## the gas-phase ligand exchange SiF4 + AlCl3 → SiClF3 + AlCl2F
transition-state theory with Eckart tunneling on ωB97M-V//ωB97X-D3(BJ) results
remark: not checked against measurements
log10 of the high-pressure-limit rate constant (cm³ molecule⁻¹ s⁻¹) at 100 °C: -17.5
log10 of the high-pressure-limit rate constant (cm³ molecule⁻¹ s⁻¹) at 200 °C: -16.8
log10 of the high-pressure-limit rate constant (cm³ molecule⁻¹ s⁻¹) at 300 °C: -16.3
log10 of the high-pressure-limit rate constant (cm³ molecule⁻¹ s⁻¹) at 400 °C: -16.0

## bimolecular gas-phase insertion step SiF2 + WF6 → W(SiF3)F5
transition-state theory with Eckart tunneling on CCSD(T)//ωB97X-D3(BJ) (ωB97X-V for some structures) results
remark: the same calculation in ωB97M-V missed its lab check on rates; may be far slower at low pressure; its basis overbinds saddles with such heavy atoms, so the barrier is probably too low
log10 of the high-pressure-limit rate constant (cm³ molecule⁻¹ s⁻¹) at 100 °C: -22.1
log10 of the high-pressure-limit rate constant (cm³ molecule⁻¹ s⁻¹) at 200 °C: -20.4
log10 of the high-pressure-limit rate constant (cm³ molecule⁻¹ s⁻¹) at 300 °C: -19.2
log10 of the high-pressure-limit rate constant (cm³ molecule⁻¹ s⁻¹) at 400 °C: -18.4